Simulation summary

[HSE06] SiO2/Si0.75Ge0.25(001) interface with the Si0.75Ge0.25 strained to Si, Si dangling bond (backed by two Si and one Ge, a model of the Pb1 centre) with added SH near the interface, 1.0 angstroms inside the Si0.75Ge0.25 from interface 1 (remark: one site in one model; the site was built around H, so may be tight; a lower structure may be missing; the passivant also bonds to other atoms; its depth differs with its charge; not checked against measurements): E_bind (>0 = bound) relative to free SH•, charge 0 before and after = 2.24 eV, binding energy relative to the gas-phase SH radical (positive when bound), Fermi energy at the VBM of Si0.75Ge0.25 = 2.24 eV, E_bind (gas-phase SH radical reference, >0 = bound), EF at midgap of Si0.75Ge0.25 = 2.24 eV, binding energy of SH (positive for bound) referenced to the free SH radical, EF at the conduction-band minimum of Si0.75Ge0.25 = 2.11 eV
[PBEsol] α-cristobalite SiO2(101) with 4.9 single silanols per nm², band of the antisymmetric Si-H stretch of SiH2 bonded to Cl and O (one mode per cell) at the reacting site after the step O-SiMe3* + SiH2Cl2 → O-SiH2Cl* + SiMe3Cl (earlier: SiMe3(NMe2) binds at O-H and loses NMe2 as HNMe2), 1.6 nm² cell (remark: not checked against measurements; the product may have lower forms; rough, from few k-points): IR intensity per cell summed over both in-plane directions = 100 km/mol
[PBEsol ΔSCF on r2SCAN+rVV10 geometries] bare monoclinic ZrO2(001), surface O atom (bonded to 3 Zr; 2.6 Å below the adsorbate-free surface's top heavy atom) beside reacted MoO2Cl2 (split into ClMoO2 (on O and Zr) and Cl (on Zr)), coverage 0.93 per nm² (remark: its lab check passed, but had no case like this; the surface is metastable, as it has a lower form; other products may be lower): BE(O 1s) relative to E_vac of the surface prior to adsorption (single-line experimental calibration) = 535.51 eV, O 1s relative binding energy (substrate line set to zero) = -0.31 eV
[RPBE//r2SCAN+rVV10] GaN (10-10) slab with every top Ga bonded to one OH and every top N to one H, after swapping 4.1 OH/nm² for Br, reaction OH(surface) + HBr(g) → Br(surface) + H2O(g), periodic surface cell, 0.99 nm² in area (remark: not checked against measurements): integral reaction energy at this coverage, averaged from zero coverage = -0.39 eV, avg. reaction energy, initial coverage 2.0 nm⁻², final coverage as stated = -0.27 eV
[r²SCAN] amorphous multicomponent oxide with In, Ga and Zn cations in a mole ratio of 2:1:2, In atom (bonded to 5 O; 3.67 Å from the defect) at interstitial H (charge +1; as a hydroxyl; nearest metals Zn at 2.5 Å, Zn at 2.5 Å, Ga at 2.5 Å, In at 2.7 Å and In at 3.2 Å) (remark: such values missed their lab check, which had only other elements; a learned potential made the glass): QCC C_Q for In-115 = 143 MHz, EFG asymmetry parameter η = 0.62
[r2SCAN-D4/SMD//B3LYP-D4] H3PO4-induced splitting of Al(OH)2(H2O)-NH2 (AlN model cluster) at its Al–N bond under aqueous conditions, with 3 extra explicit water molecules and 1 M etchant, route where the new group first attaches to the metal (remark: this method missed its lab check; the metal has fewer neighbors than in many solids, so may react far more easily than its film; the metal may hold too few waters; ωB97M-V's barriers on metals are below measured ones): overall free-energy barrier ΔG‡ (25 °C, largest climb from the reactants or any earlier minimum) = 41.3 kJ mol⁻¹, per-bond log10 TST rate (rate in s⁻¹) for 1 M etchant at T = 25 °C = 5.6
[harmonic transition-state theory on r2SCAN+rVV10//rev-vdW-DF2] transfer of one hydrogen atom from SiH3Cl* to the surface, leaving SiH2Cl*, on NiSi(111) (Ni/Si-terminated, 8.6 preadsorbed CO/nm²), slab area 1.16 × 10⁻¹⁴ cm² per cell (remark: the same calculation in rev-vdW-DF2 missed its lab check on clean surfaces' barriers; the surface itself rearranges): log10 of the forward rate constant in s⁻¹ at 200 °C = 1.4, log10 of the forward rate constant in s⁻¹ at 300 °C = 3.1, log10 of the forward rate constant in s⁻¹ at 400 °C = 4.3, log10 of the reactive sticking coefficient at 300 °C, neglecting site blocking by the layer = -8.9
[PW6B95-D3(BJ)//ωB97X-D3(BJ)] exchange reaction Ir(CH3)3F3(g) + Al(CH3)3(g) → Ir(CH3)4F2(g) + Al(CH3)2F(g) (remark: not checked against measurements; part of the path wasn't followed, so the barrier may be higher; strong spin-orbit coupling is left out): transition-state enthalpy at 298 K (relative to the separated reactants, doublet path) = -77.4 kJ/mol
[PBE0-D3(BJ)/SMD//B3LYP-D4] the aqueous cleavage of the Si-O bond of Si(OH)3-OSiH3 (a cluster model of SiO2) by H3PO4, 2 further explicit waters, etchant at 1 mol/L, associative path (remark: this method missed its lab check): overall free-energy barrier ΔG‡ (25 °C, largest climb from the reactants or any earlier minimum) = 62.4 kJ mol⁻¹, per-bond log10 TST rate (rate in s⁻¹) for 1 M etchant at T = 25 °C = 1.9
[r2SCAN+rVV10] otherwise clean InAs(110), reaction H2(g) + Cl* → H* + HCl(g) (exchange with a surface group; the molecule's H atom bonds to the surface group's Cl atom, and the rest of the molecule stays on the surface) at a surface In atom, a neighbouring As bears H, 1.57 nm² cell: Bader net atomic charge on the reacting In atom, transition state = 0.96 e, Bader net atomic charge on the reacting Cl atom, transition state = -0.64 e
[HSE06] wurtzite aluminium nitride, defect pair of a Li atom occupying an Al lattice site and a Li atom occupying an Al lattice site (Li_{Al}–Li_{Al}), ground-state configuration in each charge state (remark: the pair may not be bound; not checked against measurements): ΔE_form at ε_vol = -1.5% (hydrostatic), q = -2, EF at VBM = 144 meV, ΔE_form at ε_vol = +1.5% (hydrostatic), q = -2, EF at VBM = -160 meV, ΔE_form (-2% biaxial strain, (001) plane, q = -2, EF at VBM) = 674 meV, ΔE_form (+2% biaxial strain, (001) plane, q = -2, EF at VBM) = -856 meV, strain-induced shift in formation energy for the lowest-energy defect orientation, uniaxial stress along [100], -1% strain, q = -2, EF = E_VBM = 124 meV, strain-induced shift in formation energy for the lowest-energy defect orientation, uniaxial stress along [100], +1% strain, q = -2, EF = E_VBM = -169 meV
[rev-vdW-DF2//r2SCAN+rVV10] (0001)-oriented LaF3 surface, reaction La* + F* + CF3COOH(g) → La(CF3COO)* + HF(g) at a top La atom (originally bonded to 9 F), periodic surface cell, 1.33 nm² in area (remark: not checked against measurements): reaction energy of the ligand uptake step = -0.14 eV